First-principles data

Ag in place of one Sc atom in the top plane of the Sc-terminated ScSi(010) surface, axes c < a < b by r²SCAN+rVV10 on rescaled rev-vdW-DF2 geometries (remark: the same calculation in rev-vdW-DF2 missed its lab check on pure metals) => substitution energy of Ag for Sc relative to bulk Ag and bulk Sc 2.13 eV, impurity segregation energy, E(this site) − E(same site type 4.8 Å deep) -0.63 eV
hydroxylated monoclinic HfO2(-111), with 2.3 terminal OH and 2.3 bridging OH per nm², F atom (bonded to Hf of the surface) of intact adsorbed SF4, coverage 0.76 per nm² by r²SCAN on r²SCAN+rVV10 geometries (remark: partly dissociated, with a bond stretched by over 18%; at best metastable, as a reacted form is lower) => atoms-in-molecules (AIM) charge on F in the ground state -0.70 e, Q_Bader of F (final state, incl. core-hole charge) -0.01 e, Bader electrons gained by the adsorbate upon core-hole creation (overestimates the charge transfer) 0.21
a-GaZnO (Ga:Zn = 1:2), Zn atom (bonded to 3 O; to 4 O without the defect; 3.63 Å from the defect) at interstitial H (charge -1; as a hydroxyl; nearest metals Zn at 2.5 Å, Zn at 2.6 Å, Ga at 2.7 Å, Zn at 2.7 Å and Ga at 2.7 Å) by r²SCAN (remark: not checked against measurements; a learned potential made the glass; metals trap two of the electrons, and in HSE06 such forms are almost never as stable as charge +1; includes a lasting rearrangement of the glass; without the cell's charged background, about 0.2 eV higher per unit of positive charge; with the core hole its sign may differ) => initial-state contribution to the Zn 1s binding energy shift from the average over Zn atoms in the defect-free film 0.70 eV, ΔE_B(Zn 1s, initial state) with respect to the same site in the defect-free cell 0.41 eV
3C-SiC, iron at the silicon position, 3C polytype, charge +1, spin 1/2, about D2d symmetry, nucleus: Si with 4 C at 1.88 to 1.89 Å, 5.34 Å from the atom with the most spin, mean of 4 alike by DD-PBE0 on HSE06 geometries (remark: the ground state is unsure; may be spin-contaminated) => spin density integrated over the atom's Voronoi cell 0.000 electrons
bare W(110) slab, surface W atom (bonded to H and 10 W, and to 2 C and Ru of the adsorbate; 0.3 Å above the adsorbate-free surface's top heavy atom) beside intact adsorbed RuCpEt(CO)2, coverage 0.88 per nm² by r²SCAN ΔSCF on r²SCAN+rVV10 geometries (remark: its lab check passed, but had no case like this) => binding energy of the W 4f7/2 photoemission line (zero at the Fermi level, calibrated using one measured line) 31.69 eV, XPS chemical shift of W 4f7/2 from the substrate component 0.30 eV, W 4f7/2 CLS in the initial-state approximation, relative to the substrate peak 0.45 eV, core-hole screening contribution to the W 4f7/2 BE shift relative to the substrate signal -0.15 eV
amorphous In-Zn oxide (In:Zn = 2:1), In atom (neighbours O at 1.99, 2.07 and 2.10 Å; nearest metal In at 2.99 Å; 2.8 Å from the defect) at an O vacancy holding one H (charge 0; as H on metal; the missing O was bonded to 3 In; nearest metals In at 2.1 Å, In at 2.2 Å, In at 2.8 Å, In at 2.9 Å and In at 3.5 Å) by r²SCAN (remark: a learned potential made the glass; the structure isn't a minimum in HSE06; this form is never the stable one in HSE06) => s contribution to the local spin moment in the PAW sphere 0.054 electrons, p-orbital spin population in the atom's PAW sphere 0.054 electrons, d-orbital spin population in the atom's PAW sphere 0.010 electrons
the gas-phase addition CrO2Cl2 + NH3 → Cr(NH2O)(OH)Cl2 by r²SCAN-D4//ωB97X-D3(BJ) (remark: not checked against measurements; part of the path wasn't followed, so the barrier may be higher) => enthalpy of the activated complex at 298 K relative to the separated-reactant asymptote (triplet route, elementary step 1 of 2) 114.6 kJ/mol
(110) surface of ZnF2, top Zn atom (originally bonded to 5 F) carrying 2 CF3COO (the surface has 2 F fewer), 1.65 nm² cell by r²SCAN+rVV10 (remark: a state may be metastable) => Zn Bader charge 1.50 e, Q_Bader(ligands, total) -1.42 e, Zn atom outward displacement 0.13 Å, bond length from the Zn atom to its nearest bonded surface atom 2.02 Å, N_b(Zn–surface), remaining 4